PBEsol ΔSCF on r2SCAN+rVV10 geometries predicts that a C atom (in COS; bonded to O and S, and to C of the surface) of reacted COS (turned into C2H3OS (with CH3 from the slab, on Si)) on silylated SiO<sub>2</sub> (α-cristobalite, (101) face) with 2.4 –OSi(CH₃)₃ and 2.4 residual OH per nm² (0.61 nm⁻² coverage) (remark: not checked against measurements; one of several forms of this termination; other products may be lower; less sure, as electrons probably drifted into a level that the hole pulls down) has a BE(C 1s) − BE(C 1s of C bonded to O and S in gaseous COS) of -2.67 eV.

r2SCAN ΔSCF on r2SCAN+rVV10 geometries gives a C atom (in C10H24N3W; bonded to N and 3 C; C-N 1.50 Å, C-C 1.53 to 1.54 Å) of the adsorbed product of the step O-H* + W(NtBu)2(NMe2)2 → O-W(NtBu)2(NMe2)* + HNMe2 on hydroxylated monoclinic HfO<sub>2</sub>(-111) surface (2.3 terminal OH/nm², 2.3 bridging OH/nm²) (0.76 nm⁻² coverage) (remark: not checked against measurements; the product may have lower forms) a core-level C 1s binding-energy shift (relative to C bonded to N and 3 C in gaseous W(NtBu)2(NMe2)2) of -0.41 eV, an initial-state part of the C 1s shift (relative to C bonded to N and 3 C in gaseous W(NtBu)2(NMe2)2) of 0.57 eV and a final-state (screening) part of the C 1s shift (relative to C bonded to N and 3 C in gaseous W(NtBu)2(NMe2)2) of -0.98 eV.